Simulation summary

## C16H17NO (P21)
r2SCAN+rVV10 shifted to the HSE06 gap results
principal refractive index at 589 nm (19° from a): 1.72
n(589 nm) at 41° from c: 1.79
nb(589 nm): 1.81